DFT results

According to r2SCAN, InCdRbI4Br2 [C2] (remark: doubtful) has a hole effective mass mh* harmonically averaged over directions of 2.061 m_e.